At the DD-PBE0 on HSE06 geometries level, N on O's site next to Sc on Hf's site in monoclinic HfO2 in P21/c (charge -1, spin 1/2, on the O site with 4 Hf at a mean 2.20 Å, about C1 symmetry) (remark: this charge is never the stable one) shows a total hafnium spin population of -0.01 electrons, a total nitrogen spin population of 0.80 electrons, a total oxygen spin population of 0.19 electrons and a total scandium spin population of 0.03 electrons.